DFT results

With PBEsol, we obtain for silver metagermanate (space group Cc, no. 9) (remark: doubtful) an average electronic part of the relative permittivity of 5.547 and an orientationally averaged refractive index in the long-wavelength limit of 2.355.